1. monoclinic Zr2SnTiTe8 (C2/m): DFT-LDA (remark: doubtful: it includes the strain energy of another functional's geometry) mixing enthalpy with respect to R-3m Zr3TiTe8 and R-3m Sn3TiTe8 33.19 meV/atom